Simulation summary

ScZnAlO4 (R3m), -1.5% biaxial strain in the (0001) plane
functional: DFT (LDA)
energy relative to the unstrained cell: 5.446 meV/atom
mean in-plane stress, positive in tension: -5.395 GPa